Computed values

Ta3N5 [Cmcm], -1.5% uniaxial strain along [100]; DFT-PBEsol (remark: doubtful); direction-averaged hole mass m_h (harmonic mean) 0.513 mₑ
RuNiAg2Al6 [Amm2]; DFT-r2SCAN; density of electronic states g(E) within roughly 0.2 eV on either side of the Fermi level 0.327 states/eV per atom